Simulation summary

We ran HSE06 on a neutral Si interstitial in Zr5Si2As (Fmmm) (32-atom cell, from the pure elements) (remark: doubtful: it includes the strain energy of another functional's geometry) and found that its formation enthalpy is 1.99 eV. When a neutral interstitial nitrogen atom in GaZn2 (I4/mmm, #139) (27-atom cell, Ga-rich) is calculated with SevenNet-0 (machine-learned potential), the formation enthalpy is 1.45 eV. When a neutral strontium monovacancy in InSnSr2 (Fm-3m, #225) (32-atom cell, from the pure elements) is calculated with PET-OMat-S (machine-learned potential), the formation enthalpy is 1.43 eV. We ran PBEsol on a neutral oxygen monovacancy (2-fold site) in a sheet of CuO4S (24-atom cell, from the pure elements) (remark: doubtful) and found that its formation enthalpy is 2.46 eV. We ran LDA on a neutral N interstitial in Ir2InO6 (P-31m) (27-atom cell, from the pure elements) (remark: doubtful: it includes the strain energy of another functional's geometry) and found that its formation enthalpy is 1.65 eV. We ran PBEsol on a neutral aluminum antisite on the gallium site in AlGaZr6 (P-6m2, #187) (48-atom cell, from the pure elements) and found that its formation enthalpy is 0.17 eV. We ran r2SCAN on a neutral ruthenium antisite on the iron site in Fe3RuTa2 (P6_3/mmc, #194) (36-atom cell, from the pure elements) and found that its formation enthalpy is -0.23 eV. We ran BLYP on a neutral iridium monovacancy in IrYZn4 (F-43m, #216) (24-atom cell, from the pure elements) (remark: doubtful: it includes the strain energy of another functional's geometry) and found that its formation enthalpy is 2.38 eV. When a neutral palladium monovacancy in Co2FeNi4Pd (P-4m2, #115) (32-atom cell, from the pure elements) is calculated with BEEF-vdW (remark: doubtful: it includes the strain energy of another functional's geometry), the formation enthalpy is 1.47 eV. We ran r2SCAN on a neutral arsenic monovacancy in AsGa4NP2 (Pmm2, #25) (32-atom cell, from the pure elements) and found that its formation enthalpy is 2.55 eV. We ran SOGGA on a neutral interstitial oxygen atom in Mo4Ta (I4/mmm, #139) (25-atom cell, Ta-rich) (remark: doubtful: it includes the strain energy of another functional's geometry) and found that its formation enthalpy is -0.95 eV. When a neutral scandium antisite on the zinc site (site 4 of 4) in Mg3ScZn8 (P3m1, #156) (36-atom cell, from the pure elements) is calculated with BEEF-vdW (remark: doubtful: it includes the strain energy of another functional's geometry), the formation enthalpy is 0.68 eV.